DFT results

1. CaCo(BO3)2 (space group R-3): r2SCAN B0 141 GPa
2. W2N (space group P63/mmc): r2SCAN B0 375 GPa